With r²SCAN on HSE06 geometries, we obtain for a pair made of a vanadium-for-Si substitution and Si on the C site in 4H-carborundum (P6₃mc) (4H polytype, charge +2, spin 1/2, on the hexagonal site of C and the hexagonal site of Si, about Cs symmetry, nucleus: Si with 3 C at 1.77 to 1.92 Å and 1 V at 2.17 Å, 2.17 Å from the atom with the most spin, mean of 3 alike) (remark: the isotropic part lacks core polarization) a ²⁹Si Fermi contact term of 40.9 MHz and a b(²⁹Si) (A∥ = a + 2b) of 3.99 MHz.
With r²SCAN on HSE06 geometries, we obtain for the Mn–Ga complex (Mnᵢ–Ga_Si) in Si (elemental silicon) (charge +1, spin 5/2, about C3v symmetry, nucleus: Si with 3 Si at 2.35 to 2.40 Å, 1 Ga at 2.49 Å and 1 Mn at 2.71 Å, 2.71 Å from the atom with the most spin, mean of 3 alike) (remark: the isotropic part lacks core polarization) a ²⁹Si Fermi contact term of -6.30 MHz and a b(²⁹Si) (A∥ = a + 2b) of -1.92 MHz.
Calculations on the N–N complex (N_O–N_O) in sinoite (disilicon dinitride oxide) (charge -1, spin 1/2, about Cs symmetry, nucleus: Si with 1 O at 1.62 Å and 3 N at 1.72 to 1.73 Å, 3.14 Å from the atom with the most spin, mean of 2 alike) with PBEsol on HSE06 geometries (remark: this charge is never the stable one; the isotropic part lacks core polarization) yield a ²⁹Si Fermi contact term of 1.32 MHz and a b(²⁹Si) (A∥ = a + 2b) of -0.33 MHz.
Calculations on the K–B complex (Kᵢ–B_Si) in quartz (silicon(IV) oxide) (P3₂21) (charge +1, spin 1/2, about C1 symmetry, nucleus: Si with 4 O at 1.60 to 1.62 Å, 3.78 Å from the atom with the most spin) with DD-PBE0 on HSE06 geometries (remark: the isotropic part lacks core polarization) yield a ²⁹Si Fermi contact term of 1.77 MHz and a b(²⁹Si) (A∥ = a + 2b) of -0.32 MHz.
With DD-PBE0 on HSE06 geometries, we obtain for a Tc-for-Si substitution in β-trisilicon tetranitride (P6₃/m) (charge +1, spin 1, about Cs symmetry, nucleus: Si with 4 N at 1.72 to 1.73 Å, 3.0 Å from the atom with the most spin, mean of 2 alike) (remark: the isotropic part lacks core polarization) a ²⁹Si Fermi contact term of -7.59 MHz and a b(²⁹Si) (A∥ = a + 2b) of -1.11 MHz.
Calculations on the Si–N complex (Si_Zr–N_O) in monoclinic zirconium(IV) oxide (P2₁/c) (charge 0, spin 1/2, on the O site with 4 Zr at a mean 2.21 Å, about C1 symmetry, nucleus: Si with 3 O at 1.65 to 1.70 Å and 1 N at 1.77 Å, part of the defect, 1.77 Å from the atom with the most spin) with PBEsol on HSE06 geometries (remark: this charge is never the stable one; the isotropic part lacks core polarization) yield a ²⁹Si Fermi contact term of 33.8 MHz and a b(²⁹Si) (A∥ = a + 2b) of 1.03 MHz.
With DD-PBE0 on HSE06 geometries, we obtain for the F–B complex (Fᵢ–B_Ge) in zinc-blende SiGe (F-43m) (an ordered alloy, charge -1, spin 1/2, about Cs symmetry, nucleus: Si with 4 Ge at 2.39 to 2.40 Å, 5.51 Å from the atom with the most spin) (remark: this charge is never the stable one; probably depends on the cell's size; the isotropic part lacks core polarization) a ²⁹Si Fermi contact term of -43.8 MHz and a b(²⁹Si) (A∥ = a + 2b) of -3.12 MHz.
Calculations on a Co-for-Hf substitution in hafnon (hafnium(IV) silicate) (charge -1, spin 2, about C2v symmetry, nucleus: Si with 4 O at 1.61 to 1.62 Å, 2.79 Å from the atom with the most spin) with DD-PBE0 on HSE06 geometries (remark: the isotropic part lacks core polarization) yield a ²⁹Si Fermi contact term of 2.90 MHz and a b(²⁹Si) (A∥ = a + 2b) of -0.57 MHz.
With DD-PBE0 on HSE06 geometries, we obtain for the Si–F complex (Si_La–F_O) in hexagonal lanthanum sesquioxide (P-3m1) (charge +1, spin 1/2, on the O site with 6 La at a mean 2.73 Å, about C1 symmetry, nucleus: Si with 4 O at 1.65 to 1.68 Å, part of the defect, 3.97 Å from the atom with the most spin) (remark: this charge is never the stable one; the cell is far too small for this state; the isotropic part lacks core polarization) a ²⁹Si Fermi contact term of -15.4 MHz and a b(²⁹Si) (A∥ = a + 2b) of -0.33 MHz.
With DFT-HSE06, we obtain for Si on B's site next to a vacancy of B in BN (F-43m) (charge 0, spin 1, about Cs symmetry, nucleus: Si with 4 N at 1.62 to 1.72 Å, part of the defect, 4.0 Å from the atom with the most spin) (remark: the isotropic part lacks core polarization) a ²⁹Si Fermi contact term of -0.65 MHz and a b(²⁹Si) (A∥ = a + 2b) of 0.26 MHz.